{"formula": "La2MgNi3P4", "sg": "P-4m2", "xc": "r²SCAN", "real part of the dielectric constant at a wavelength of 633 nm": 5.2, "absorptive part ε_2 of the complex permittivity for 633 nm light": 14}
{"formula": "Na5PbO5", "sg": "C2/m", "xc": "HSE", "calculated band gap E_g [eV]": 0.00}
{"formula": "Sr4CdF10", "sg": "I4/m", "xc": "r²SCAN", "ΔH_f [eV per atom]": -3.88}
{"formula": "Cd3Zn3(BO3)4", "sg": "R3", "xc": "r2SCAN + SOC", "energy separation of the spin-split valence bands [meV]": 0.00, "conduction-band spin splitting [meV]": 0.00}
{"formula": "Co3Pt", "sg": "Pm-3m", "xc": "r²SCAN", "Co local moment [μ_B]": 2.12, "Pt local moment [μ_B]": 0.36}
{"formula": "C10H4I2O3", "sg": "P-1", "xc": "r2SCAN+rVV10", "single-crystal elastic constant C11 [GPa]": 17.7, "single-crystal elastic constant C12 [GPa]": 6.7, "single-crystal elastic constant C13 [GPa]": 12.0, "single-crystal elastic constant C22 [GPa]": 29.9, "single-crystal elastic constant C23 [GPa]": 10.5, "single-crystal elastic constant C33 [GPa]": 34.6}
{"formula": "VWF6", "sg": "R-3", "xc": "r2SCAN+U", "ΔH_f [eV per atom]": -2.83}
{"formula": "BaInAs", "sg": "Pnma", "xc": "r2SCAN+rVV10", "imaginary dielectric function ε_2 (interband only) at 0.5 eV": 14, "imaginary dielectric function ε_2 (interband only) at 0.75 eV": 7.0, "imaginary dielectric function ε_2 (interband only) at 1 eV": 6.1, "imaginary dielectric function ε_2 (interband only) at 1.25 eV": 4.8, "imaginary dielectric function ε_2 (interband only) at 1.5 eV": 5.6, "imaginary dielectric function ε_2 (interband only) at 2 eV": 15}
{"formula": "Zr6CoSn2", "sg": "P-62m", "xc": "r²SCAN", "volume-normalised absorption cross-section of a small spherical particle in water over 400–700 nm [μm²/μm³]": 15, "volume-normalised absorption cross-section of a small spherical particle in water over 700–1350 nm [μm²/μm³]": 5.0}
{"formula": "CsHSeO4", "sg": "P21/c", "xc": "r²SCAN", "Pugh's ductility index (B/G)": 2.06, "longitudinal sound velocity [km s⁻¹]": 2.69, "transverse sound velocity [km s⁻¹]": 1.46, "average sound velocity [km s⁻¹]": 1.63, "T_D [K]": 187, "minimum lattice contribution to the thermal conductivity [W/m-K]": 0.46}
{"formula": "Sr2MnScO6", "sg": "Fm-3m", "xc": "r2SCAN+U", "mean net atomic charge of Sr from Bader analysis [e]": 1.63, "mean net atomic charge of Mn from Bader analysis [e]": 2.04, "mean net atomic charge of Sc from Bader analysis [e]": 2.06, "mean net atomic charge of O from Bader analysis [e]": -1.23}
{"formula": "VTeSe", "sg": "P-1", "xc": "r2SCAN+rVV10", "N(E_F) including spin-orbit coupling [per eV per atom]": 0.34}